Simulation summary

With r²SCAN, we obtain for the Mn_{Ir} defect in cubic ZrIrCoZn (F-43m) (1/8 substitution) (remark: doubtful: the cells may be in different spin or electronic states, so their differences needn't come from the stated change) a density of states N(E) averaged over approximately EF ± 0.4 eV of 0.537 states/eV per atom and a net μ_spin per cell of 6.428 Bohr magnetons.
With r2SCAN+D3(BJ), we obtain for a sheet of monoclinic ScSb5Se3Te6 (Cm) (2 layers thick) an energy of cleavage of 0.32 J/m^2.
With DFT-LDA, we obtain for rhombohedral Pd3AuSb8 (0001) (R-3) (11.3-Å-thick slab) (remark: doubtful: it includes the strain energy of another functional's geometry) a surface energy γ of 1.11 J/m^2.
Calculations on the Ga_{As} defect (6-fold site) in monoclinic arsenic telluride (1/12 substitution) with CAM-B3LYP yield a calculated largest energy gap near the Fermi level of 2.933 eV and a calculated energy gap between occupied and unoccupied states of 2.933 eV. Experimentally, undoped As2Te3 (C2/m) has a band gap of 1.0 eV (298 K).